Task: estimate the r2SCAN result for tetragonal Ba₈SrCa₃N₄Bi₄ (I4/mmm).
Answer: ΔE_mix vs. P4/mmm Ba₂SrNBi and P4/mmm Ba₂CaNBi 0.415 meV atom⁻¹